compound  symmetry  system  functional  remark  result
monoclinic HfO2  P21/c  interstitial Ni, in the lowest form on its migration path  DFT (PBEsol)  not checked against measurements  relaxation volume in charge state 0 5.4 Å³
4H-SiC  -  B-vacancy pair (B_Si–V_Si), in the lowest form on its migration path  r2SCAN meta-GGA  a rival form or path lies close; not checked against measurements  relaxation volume in charge state 0 -13.5 Å³
diamond cubic Si  Fd-3m  Ge on Si's site next to a vacancy of Si, in its lowest form at each charge  HSE06 hybrid DFT  the spin is unsure  relaxation volume (charge state -1, electron reservoir at the VBM) -18.6 Å³; relaxation volume in charge state -1 with the Fermi level at the conduction band minimum -15.7 Å³; minimum dE_f/dε over defect orientations for biaxial tensile strain in the (001) plane, q = -1, E_F at the VBM 61 meV/%; biaxial strain coefficient of the defect formation energy ((001) plane, tensile positive), highest value over all orientations, charge state -1, Fermi energy at the valence-band edge 306 meV/%; dE_f/dε for uniaxial stress ∥ [110] (ε > 0 in tension, q = -1, E_F = E_VBM, min. over orientations) 25 meV/%; max. dE_f/dε over orientations (uniaxial stress ∥ [110], tensile ε > 0, q = -1, E_F = E_VBM) 220 meV/%